crystal; symmetry; system; functional; remark; result
rhombohedral Bi2Se3; R-3m; gold-for-bismuth substitution; r2SCAN+rVV10 with HSE06 band edges; this method missed its lab check; lowest stable charge -2 e
a-In–Ga–Zn–O with cation ratio In:Ga:Zn = 1:1:4; -; "Ga atom (bonded to 4 O; 3.81 Å from the defect) at an O vacancy (charge +2; the missing O was bonded to 1 Ga and 2 Zn; nearest metals Zn at 2.1 Å, Zn at 2.3 Å, Ga at 2.9 Å, Zn at 3.1 Å and Zn at 3.2 Å)"; HSE06 on r2SCAN geometries; "such values missed their lab check; a learned potential made the glass"; quadrupole coupling C_Q of ⁷¹Ga -13.5 MHz
amorphous SiO2 with 4.1 OH per nm²; -; "reaction O-H* + O-BF2* → (O)2BF* + HF (later ligand exchange; following O-H* + BF3 → O-BF2* + HF; the grafted B is bonded to one O and one OH of the surface), 1.45 nm² cell"; r2SCAN+rVV10; one patch of a glass that a learned potential made; "zero-point correction to the activation barrier -0.09 eV; zero-point correction to the reaction energy (to the separated products) -0.12 eV"
pristine (-111) facet of m-HfO2; -; "F atom (bonded to C; one of 3 alike) of intact adsorbed CF3COOH, coverage 0.76 per nm²"; PBEsol ΔSCF on r2SCAN+rVV10 geometries; "its lab check passed, but had no case like this; at best metastable, as a reacted form is lower; a bond of the surface opens"; core-level F 1s binding energy (from the vacuum level of the adsorbate-free surface, calibrated to one measured line) 692.86 eV
unmodified copper (110); -; ordered monolayer of the amine C6H7N (R-NH2 → RNH2*, R = phenyl), 4.46 molecules per nm², 2 per cell; rev-vdW-DF2; this kind of calculation missed its lab check; monolayer thickness (from the uncoated surface's top atom to the molecules', not counting H) 5.6 Å
bare alpha-Al2O3 (0001); -; "N atom (in C6H18N3Zr; bonded to 2 C and Zr, and to Al of the surface; one of 2 alike) of reacted ZrCp(NMe2)3 (split into C6H18N3Zr (on Al and O) and C5H5 (on Al)), coverage 0.73 per nm²"; PBEsol ΔSCF on r2SCAN+rVV10 geometries; "not checked against measurements; other products may be lower"; core-level N 1s binding-energy shift (relative to N bonded to 2 C and Zr in gaseous ZrCp(NMe2)3, a mean over 3 such atoms) 0.91 eV
hexagonal GaN (P63mc) in which Sc substitutes for 1.39% of the Ga (dopant concentration 6.1×10²⁰ cm⁻³); -; periodic array of neutral dopants, at the undoped r2SCAN lattice, no spin-orbit coupling; TASK on r2SCAN geometries; not checked against measurements; number of free carriers per dopant in the host's bands 0.00
β-Si3N4(0001) surface terminated with 6.0 NH2 and 6.0 NH per nm²; -; "band of the free N-H stretch of hydrogen-bonded NH2 bonded to Si (the lower in wavenumber of 2 such; one mode per cell) at the reacting site after the step N-HfCl(NH2)2* + NH3 → N-Hf(NH2)3* + HCl (earlier: HfCl4 binds at N-H and loses Cl as HCl, then NH3 replaces the grafted group's Cl with NH2, releasing HCl (twice)), 1.5 nm² cell"; DFT-PBEsol; "not checked against measurements; the product may have lower forms"; infrared intensity (per cell, field normal to the surface) 0.0 km/mol
amorphous In-Ga oxide (In:Ga = 1:5); -; O atom (bonded to 2 In and 1 Ga at 1.82 to 2.20 Å), defect-free, quenched sample 7; HSE06 on r2SCAN geometries; "such values missed their lab check; a learned potential made the glass"; quadrupole coupling C_Q of ¹⁷O -3.44 MHz
Mg_In point defect close to the interface of amorphous HfO2 on amorphous In3GaZn2O8; -; 1.1 Å into the amorphous In3GaZn2O8 from interface 2, at a site bonded to 6 O; HISS; "one site in one model; a metastable level in HSE06; the glass itself may hold the carrier; involves a charge at which the stack's own anions bond to each other; not converged with the cell's size; the same calculation in HSE06 missed its lab check"; transition level above valence band of amorphous In3GaZn2O8 (+1/0) 2.25 eV
Si2H6 adsorbed on Si-terminated tetragonal WSi2(112) precovered with 4.8 CH3 per nm²; -; 1.24 nm² cell; r2SCAN+rVV10//rev-vdW-DF2; the same calculation in rev-vdW-DF2 missed its lab check on clean surfaces; "adsorption energy (negative if bound) -0.26 eV; change in adsorption energy from the clean surface (positive if weaker) 0.12 eV"
amorphous ternary oxide containing gallium and zinc in a mole ratio of 2 to 1; -; O atom (neighbours Ga at 1.82 Å (which has 4 O), Ga at 1.88 Å (4 O), Zn at 1.99 Å (4 O)), defect-free, quenched sample 6, 1 eV broadening, energy scale calibrated to ZnO's measured peak; LAK with a full core hole on r2SCAN geometries; "not checked against measurements; a learned potential made the glass"; "peak cross-section of the O K-edge absorption (1st of 3 peaks) 1.29 Mb; peak cross-section of the O K-edge absorption (2nd of 3 peaks) 0.76 Mb; peak cross-section of the O K-edge absorption (3rd of 3 peaks) 0.65 Mb"
orthorhombic Si2N2O; Cmc2_1; nickel-for-silicon substitution, charge -1, spin 3/2, about C1 symmetry, nucleus: N with 2 Si at 1.68 Å and 1 Ni at 1.87 Å, 1.87 Å from the atom with the most spin; r2SCAN on HSE06 geometries; in a test radical the isotropic part was over 25% off the all-electron value; "isotropic ¹⁴N hyperfine coupling a 11.9 MHz; axial ¹⁴N hyperfine coupling b (A∥ = a + 2b) 2.18 MHz"
second intermediate species in Si–N bond rupture through attack of H2PO4⁻ on Si(NH2)F2-NHSiH3 (a molecular model of silicon nitride) in aqueous medium; -; "3 further explicit waters, etchant at 1 mol/L, associative path; at this point: adduct"; ωB97M-V/SMD//B3LYP-D4; -; "Si-N Wiberg bond order (bond to the leaving group) 0.68; intrinsic atomic orbital charge on the central Si 1.85 e; intrinsic atomic orbital charge on the leaving N -1.20 e"
amorphous Ta2O5 with 4.7 OH per nm²; -; "N atom (in C7H12NOZr; bonded to 2 C and Zr) of the adsorbed product of the step O-Zr(C5H5)(NMe2)2* + H2O → O-Zr(C5H5)(NMe2)(OH)* + HNMe2 (earlier: ZrCp(NMe2)3 binds at O-H and loses NMe2 as HNMe2), coverage 0.79 per nm²"; r2SCAN ΔSCF on r2SCAN+rVV10 geometries; "not checked against measurements; one small patch, and a learned potential made the glass; the surface is metastable, as it has a lower form; the product may have lower forms"; "core-level N 1s binding-energy shift (relative to N bonded to 2 C and Zr in gaseous ZrCp(NMe2)3, a mean over 3 such atoms) -0.18 eV; initial-state part of the N 1s shift (relative to N bonded to 2 C and Zr in gaseous ZrCp(NMe2)3, a mean over 3 such atoms) 0.65 eV; final-state (screening) part of the N 1s shift (relative to N bonded to 2 C and Zr in gaseous ZrCp(NMe2)3, a mean over 3 such atoms) -0.83 eV"
cubic C; Fd-3m; interstitial vanadium diffusion, path: the lowest for long-range travel, charge +1; DFT-HSE06; -; migration barrier 2.98 eV
amorphous In-Ga-Zn oxide (In:Ga:Zn = 2:1:2); -; "O atom (bonded to 3 In and 1 Zn; 3.89 Å from the defect) at an O vacancy (charge +2; the missing O was bonded to 1 In, 1 Ga and 1 Zn; nearest metals Ga at 1.9 Å, Zn at 2.0 Å, In at 2.6 Å, Ga at 3.3 Å and Ga at 3.3 Å)"; LAK on r2SCAN geometries; "such values missed their lab check; a learned potential made the glass; includes a lasting rearrangement of the glass; the sign means little, as η is near 1"; quadrupole coupling C_Q of ¹⁷O -3.00 MHz
a-GeO2; -; reaction Ge-O + NH3 → Ge-NH2 + H-O of one molecule with one Ge-O bond, at one 1.76 Å bond picked as typical, with the attacked Ge bonded to O at 1.76, O at 1.76, O at 1.76 and O at 1.77 Å, and the leaving O to 2 Ge at an angle of 126° to the bond; PBE0-D3(BJ) on r2SCAN+rVV10 geometries; a learned potential made the glass; "calculated gap of the cell at Γ (before the molecule comes) 6.01 eV; calculated gap of the cell at Γ (with the molecule beside it, before it reacts) 5.51 eV; calculated gap of the cell at Γ (in the product) 5.54 eV"
the reaction Ir(Me-amd)(CO)2* → Ir(CH3NC(CH3)NCH2)(CO)2* + H* on Ir(111) precovered with 5.6 CO per nm²; -; 1.61 nm² cell, Me-amd: N,N'-dimethylacetamidinate; harmonic transition-state theory on r2SCAN+rVV10//rev-vdW-DF2; "the same calculation in rev-vdW-DF2 missed its lab check on clean surfaces' barriers; may be too fast, as any rise to the separated fragments isn't counted"; "log10 of the forward rate constant in s⁻¹ (200 °C) 5.1; log10 of the forward rate constant in s⁻¹ (300 °C) 6.1; log10 of the forward rate constant in s⁻¹ (400 °C) 6.9"
TS1 structure for attack of H3PO4 on SiF3-N(CH3)SiH3 (a molecular model of SiCN) leading to Si–N cleavage in water; -; "3 further explicit waters, etchant at 1 mol/L, associative path; at this point: Si-O forms"; ωB97M-V/SMD//B3LYP-D4; -; "Si-N Wiberg bond order (bond to the leaving group) 0.83; intrinsic atomic orbital charge on the central Si 2.01 e; intrinsic atomic orbital charge on the leaving N -1.04 e; Si-O Wiberg bond order (forming bond) 0.18"
Si–O bond cleavage in Si(OH)3-OTi(OH)3 (titanium silicate cluster model) by HF2⁻ in aqueous solution; -; 3 further explicit waters, etchant at 1 mol/L, associative path; LC-ωPBE-D3(BJ)/SMD//B3LYP-D4; "this method missed its lab check; the metal has fewer neighbors than in many solids, so may react far more easily than its film; the metal may hold too few waters; forms with a further bridge, which can be much lower, were left out"; "Gibbs energy barrier at 25 °C (largest rise from the reactants or any minimum reached first) 39.0 kJ/mol; log10 of the Eyring rate per bond in s⁻¹ (25 °C, 1 mol/L of etchant) 6.0"
amorphous In-Zn oxide (In:Zn = 1:1); -; O atom (neighbours In at 2.08 Å (which has 6 O), In at 2.11 Å (6 O), In at 2.16 Å (5 O)), defect-free, quenched sample 7, 1 eV broadening, energy scale calibrated to ZnO's measured peak; r2SCAN with half a core hole; "not checked against measurements; a learned potential made the glass"; "peak cross-section of the O K-edge absorption (1st of 5 peaks) 1.01 Mb; peak cross-section of the O K-edge absorption (2nd of 5 peaks) 0.84 Mb; peak cross-section of the O K-edge absorption (3rd of 5 peaks) 0.69 Mb; peak cross-section of the O K-edge absorption (4th of 5 peaks) 0.86 Mb; peak cross-section of the O K-edge absorption (5th of 5 peaks) 0.39 Mb"
amorphous ternary oxide containing gallium and zinc in a mole ratio of 1 to 1; -; O atom (bonded to 4 Zn at 1.94 to 2.06 Å), defect-free, quenched sample 8; DFT-r2SCAN; "such values missed their lab check; a learned potential made the glass"; "quadrupole coupling C_Q of ¹⁷O 2.14 MHz; field-gradient asymmetry η 0.11"
Si3H8(a) → SiH3SiHSiH3(a) + H(a) on Si-terminated TaSi2(10-12) predosed to a coverage of 7.9 Br atoms/nm²; -; 1.53 nm² cell; rev-vdW-DF2; "this method missed its lab check on clean surfaces' barriers; the layer has a lower arrangement that the search missed; the surface itself rearranges; the layer rearranges into a higher form than its reference, and a lower one may exist; may include a further rebuilding of the surface; only an estimate, as no saddle converged; it binds differently on the clean surface"; energy of the transition state less that on the clean surface, both relative to the gas 2.25 eV
MgO; Fm-3m; Ti on Mg's site, net spin 1 μB at charge +1 and 2 μB at charge 0; DFT-r2SCAN; "the carrier changes its orbital on the way; such barriers missed their lab check, and real ones can be far lower"; "Marcus capture barrier (electron capture at charge +1) 0.01 eV; Marcus capture barrier (hole capture at charge 0) 1.77 eV"
bare TiN(100); -; "surface N atom (bonded to 5 Ti, and to B of the adsorbate; level with the adsorbate-free surface's top heavy atom) beside intact adsorbed BH3, coverage 0.86 per nm²"; RPBE ΔSCF on r2SCAN+rVV10 geometries; its lab check passed, but had no case like this; "core-level N 1s binding energy (from the Fermi level, calibrated to one measured line) 397.46 eV; core-level N 1s binding-energy shift (relative to the substrate's own line) 0.24 eV"
H_i near the interface between amorphous SiO2 and β-Ga2O3(010); -; 0.0 Å into the β-Ga2O3 from interface 2, bonded to 1 O at charge +1, bonded to 1 Ga at charge -1; DFT-r2SCAN; "one site in one model; one charge is only metastable; the same calculation in HSE06 missed its lab check"; transition level above valence band of β-Ga2O3 (+1/-1) 3.38 eV
N vacancy near the Si3N4/GaN interface, polar faces of GaN; -; 2.2 Å into the amorphous Si3N4 from interface 2, the N face, (000-1), of GaN against Si3N4, at a site bonded to 3 Si; DFT-HSE06; "one site in one model; its rebonding leaves an atom further out short of a bond"; "net spin moment (charge state +3) 0.00 μB; shortest distance across the vacancy, Si-Si (charge state +3) 2.53 Å"
the transition state of the gas-phase protolysis Pt(CH3)2(CO)2 + HBr → Pt(CH3)Br(CO)2 + CH4; -; singlet path; ωB97X-D3(BJ); -; "H-C distance (forming bond) 1.38 Å; H-C Mayer bond order (forming bond) 0.36"
SiH3Cl adsorbed on Si-terminated CoSi2(111) precovered with 4.0 (Cp) per nm²; -; 1.49 nm² cell; rev-vdW-DF2; "this method missed its lab check on clean surfaces; the layer has a lower arrangement that the search missed; the clean surface's cell may differ in width"; change in adsorption energy from the clean surface (positive if weaker) -0.10 eV
aqueous Si(OH)3-CH2Si(OH)3 + HF2⁻ reaction (Si-C bond broken, SiC or SiCO cluster model); -; 3 further explicit waters, etchant at 1 mol/L, associative path; PBE0-D3(BJ)/SMD//B3LYP-D4; this method missed its lab check; "Gibbs energy of the reactant complex relative to the separated reactants (25 °C) 0.7 kJ/mol; Gibbs energy of the first transition state relative to the separated reactants (Si-F forms, 25 °C) 54.4 kJ/mol; Gibbs energy of the intermediate relative to the separated reactants (adduct, 25 °C) 32.1 kJ/mol; Gibbs energy of the second transition state relative to the separated reactants (Si-C breaks and H transfer, 25 °C) 133.6 kJ/mol; Gibbs energy of the product complex relative to the separated reactants (25 °C) -91.1 kJ/mol"
tetragonal ordered In0.5Al0.5P; P-4m2; chromium at an interstitial site; r2SCAN with HSE06 band edges; "a lower state may be missing; a charge may not be stable; such peaks were too low in GaN"; emission peak if radiative (electron capture at charge +2) 1.81 eV